Simulation summary

| formula | space group | case | functional | remark | highest power factor over relaxation time (300 K) [×10¹⁰ W/(m K² s)] | highest power factor over relaxation time (600 K) [×10¹⁰ W/(m K² s)] | highest power factor over relaxation time (900 K) [×10¹⁰ W/(m K² s)] |
|---|---|---|---|---|---|---|---|
| BaWN3 | C2/m | electrons | r²SCAN with spin–orbit coupling | The undoped crystal's own electrons and holes change the coefficient by 10 μV/K or more up to 10¹⁸ per cm³ at 900 K, and the second set's often at heavier doping and lower temperature too. Those values hang on the gap, and on giving electrons and holes the same relaxation time. r2SCAN usually makes a gap too narrow. HSE06 gives these bands a gap of 2.02 eV | 11 | 17 | 22 |